Ca8Mg8(AsO4)7(SeO4)F8(0 0 1) (C2) | r²SCAN (remark: may be polar) | surface energy: 0.8 J/m²
PrTeI (Pmmn), interstitial C atom | the study of a defect (r2SCAN+rVV10, against HSE06's band edges, with one trapped carrier's self-interaction removed) | defect's formation energy in mid-gap, under the growth that favours it: 3.94 eV | interstitial's formation energy in mid-gap, from its element: 3.94 eV
Li4OBr2 (I4/mmm) | an optimally tuned hybrid with spin-orbit coupling | computed band gap: 7.3 eV
Er2SnTe (I41/amd) | r2SCAN+rVV10 (remark: 4f levels left out) | computed band gap: 0.0 eV